DFT results

Q: What does PBE0-D3(BJ)//ωB97X-D3(BJ) give for the gas-phase ion-pair formation e⁻ + AlH2I → AlHI⁺ + H⁻ + e⁻ (remark: not checked against measurements)?
A: The thermochemical threshold energy at 0 K is 9.92 eV.

Q: What does B2GP-PLYP-D3(BJ)//ωB97X-D3(BJ) give for IrBr₄⁺ formation from gas-phase IrOBr₄ (e⁻ + IrOBr₄ → IrBr₄⁺ + O + 2e⁻) (remark: not checked against measurements)?
A: The thermochemical threshold energy at 0 K is 11.73 eV.

Task: estimate the ωB97M-V//ωB97X-D3(BJ) result for the gas-phase dissociative ionization e⁻ + Ni(CO)2(OH2) → Ni(CO)2⁺ + H2O + 2 e⁻ (remark: not checked against measurements; unsure, as CCSD(T) disagrees; the double hybrid and the other functionals disagree).
Answer: thermochemical threshold energy at 0 K 7.71 eV

Q: What does r2SCAN-D4//ωB97X-D3(BJ) give for the gas-phase dissociative ionization e⁻ + InH3(py) → InH3 + pyridine⁺ + 2 e⁻ (py: pyridine) (remark: not checked against measurements)?
A: The thermochemical threshold energy at 0 K is 9.67 eV.

Q: What does r2SCAN-D4//ωB97X-D3(BJ) give for the formation of the C₂H₃⁺/CH₃⁻ ion pair in electron collisions with free C₃H₆ molecules (parent molecule: propene) (remark: not checked against measurements)?
A: The thermochemical threshold energy at 0 K is 12.84 eV.

Q: What does B2GP-PLYP-D3(BJ)//ωB97X-D3(BJ) give for the gas-phase dissociative ionization e⁻ + SiMe(OH)2 → Si(OH)2 + CH3⁺ + 2 e⁻ (remark: not checked against measurements)?
A: The thermochemical threshold energy at 0 K is 11.48 eV.

Q: What does CCSD(T)//ωB97X-D3(BJ) give for the ionizing collision of an electron with a free OsH₃ molecule producing OsH₂ + H⁺ + 2e (remark: not checked against measurements)?
A: The thermochemical threshold energy at 0 K is 16.59 eV.

Q: What does CCSD(T)//ωB97X-D3(BJ) give for TiCl₂(NH₂)⁻ formation by electron attachment to gas-phase TiCl₃(NH₂) with loss of a neutral chlorine atom (remark: not checked against measurements; some of this molecule's thresholds have a large triples correction)?
A: The thermochemical threshold energy at 0 K is 2.95 eV.